DFT results

a-In2O3, O atom (bonded to 3 In; 2.75 Å from the defect) at an O vacancy holding two H (charge 0; as two H on metals; the missing O was bonded to 4 In; nearest metals In at 1.8 Å, In at 2.4 Å, In at 2.5 Å, In at 3.1 Å and In at 3.7 Å) by HSE06 on r²SCAN geometries (remark: such values missed their lab check; a learned potential made the glass) => C_Q (e²qQ/h) of ¹⁷O 4.98 MHz
amorphous oxide with a metal composition of In:Ga:Zn = 4:2:3, In atom (neighbours O at 2.06, 2.08, 2.17, 2.19 and 2.24 Å; nearest metal In at 3.09 Å; 2.48 Å from the defect) at interstitial H (charge 0; as H on metal; nearest metals In at 2.0 Å, In at 2.2 Å, Ga at 2.3 Å, In at 2.5 Å and In at 3.3 Å) by r2SCAN (remark: a learned potential made the glass; this method's Ga and In couplings were 30 to 70% too small in two measured radicals; the isotropic part lacks core polarization; this form is never the stable one in HSE06) => ¹¹⁵In isotropic hyperfine coupling constant -60.6 MHz, ¹¹⁵In hyperfine interaction along the principal axis of weakest coupling -58.8 MHz, intermediate-magnitude principal value of the ¹¹⁵In hyperfine tensor -60.7 MHz, strongest principal hyperfine coupling to the indium-115 nucleus -62.4 MHz
gaseous C2F3Cl, name: chlorotrifluoroethylene by ωB97M-V//ωB97X-D3(BJ) => change in cation energy upon geometry optimization from the neutral structure -0.47 eV
amorphous oxide with a metal composition of In:Ga:Zn = 2:3:1, Ga atom (bonded to 5 O; 2.58 Å from the defect) at interstitial H (charge +1; as a hydroxyl; nearest metals Ga at 2.6 Å, Zn at 2.6 Å, Ga at 2.6 Å, Ga at 2.9 Å and Ga at 3.3 Å) by LAK on r²SCAN geometries (remark: such values missed their lab check; a learned potential made the glass; the sign means little, as η is near 1) => ⁷¹Ga C_Q -18.7 MHz
fluorinated β-Ga2O3(010), with 11.6 F per nm², ligand transfer F* + CCl4 → Cl* + CFCl3, which hands Cl to a top Ga atom (originally bonded to 3 F and 2 O), 1.37 nm² cell by r²SCAN+rVV10 (remark: the saddle may be that of another motion; the surface is metastable, as it has a lower form) => ΔZPE of activation from the adsorbed state 0.00 eV, ZPE correction to ETS (referenced to separated reactants) 0.02 eV
boron-doped wurtzite GaN (16.7% of cation sites), (0001) film at -1% biaxial strain, one quasi-random Ga40B8N48 cell, single domain by r2SCAN (remark: not checked against measurements; functionals disagree widely) => piezoelectric tensor element e33 -0.05 C m⁻²
amorphous In-Ga-Zn oxide (In:Ga:Zn = 5:1:6), Zn atom (bonded to 5 O at 1.98 to 2.45 Å), defect-free, quenched sample 4 by LAK on r²SCAN geometries (remark: such values missed their lab check; a learned potential made the glass; the sign means little, as η is near 1) => nuclear quadrupole coupling constant C_Q of ⁶⁷Zn -22.9 MHz
gas-phase dissociation IrCp(CO)(N2) → Ir(CO)(N2) + Cp by B2GP-PLYP-D3(BJ)//ωB97X-D3(BJ) (remark: not checked against measurements) => BDE(0 K) 3.71 eV
CH2CHC_ad → CHCHC_ad + H_ad on Al-terminated γ-TiAl (110) by harmonic transition-state theory on r²SCAN+rVV10//rev-vdW-DF2 (remark: the same calculation in rev-vdW-DF2 missed its lab check on barriers; the slab's lower magnetic state isn't used) => log10 k_fwd (s⁻¹) at 200 °C 6.0, log10 k_fwd (s⁻¹) at 300 °C 7.2, log10 k_fwd (s⁻¹) at 400 °C 8.0, log10 of the reverse reaction rate per site in s⁻¹ at unit coverages and 300 °C 2.4
dissociative attachment process e + TiH2Cl2 → Cl + TiH2Cl⁻ in the gas phase by CCSD(T)//ωB97X-D3(BJ) (remark: not checked against measurements; some of this molecule's thresholds have a large triples correction) => reaction threshold energy from thermochemistry at 0 K 3.01 eV
amorphous RuO2 film on Ru(0001) bearing 3.8 OH/nm² (model of the native oxide on Ru), reaction O-[C3H9Si]* + Hf(NMe2)4 → O-Hf(NMe2)3* + [C3H9Si]NMe2 (Hf(NMe2)4 = tetrakis(dimethylamido)hafnium) at a full inhibitor layer of (dimethylamino)trimethylsilane (bound by SiMe3(NMe2) + H* → SiC3H9* + C2H7N; 2.5 per nm²), 1.57 nm² cell by rev-vdW-DF2//r²SCAN+rVV10 (remark: not checked against measurements; a structure isn't fully relaxed; from a constrained structure, not a true saddle; its electronic state is in doubt; one patch of a glass that a learned potential made; the true top may be higher) => transition-state energy relative to the separated reactants 1.87 eV, barrier height measured from the adsorbed state 2.48 eV
gas-phase dissociative electron attachment e⁻ + TeH(SiMe3) → Te(SiMe3)⁻ + H by ωB97M-V//ωB97X-D3(BJ) (remark: not checked against measurements) => reaction threshold energy from thermochemistry at 0 K 0.58 eV
surface reaction hfac(ads) + NH3(ads) → Hhfac(ads) + NH2(ads) on Ir(211), Hhfac: hexafluoroacetylacetone (enol), hfac: hexafluoroacetylacetonate by optB88-vdW//rev-vdW-DF2 (remark: not checked against measurements) => reaction energy relative to isolated adsorbed species, without coadsorbate interactions -0.18 eV
Langmuir–Hinshelwood step acac(a) + HCOOH(a) → Hacac(a) + HCOO(a) over Ru(0001), Hacac: acetylacetone (enol), acac: acetylacetonate by rev-vdW-DF2 (remark: not checked against measurements) => reaction energy relative to isolated adsorbed species, without coadsorbate interactions -0.49 eV
reactant complex of the gas-phase abstraction Pt(MeCp)(CH3)3 + H → Pt(MeCp)(CH2)(CH3)2 + H2, doublet by ωB97M-V//ωB97X-D3(BJ) (remark: not checked against measurements) => ΔH_298 with respect to the isolated reactants 1.1 kJ mol⁻¹
a-InGaZnO4, O atom (bonded to 1 In, 1 Ga and 1 Zn; 2.77 Å from the defect) at an O vacancy holding one H (charge -1; as H on metal; the missing O was bonded to 2 Ga and 1 Zn; nearest metals Ga at 1.9 Å, Zn at 2.1 Å, Ga at 2.7 Å, Ga at 3.1 Å and Zn at 3.4 Å) by HSE06 on r²SCAN geometries (remark: such values missed their lab check; a learned potential made the glass; it may ionize in a larger cell; metals trap two of the electrons, and in HSE06 such forms are almost never as stable as charge +1) => C_Q (e²qQ/h) of ¹⁷O 4.36 MHz